Calculated properties

We ran PBEsol on BaScCu2Si2 (space group P-3m1) (remark: without LO-TO splitting) and found that its ω_max(Γ) is 317 cm^-1.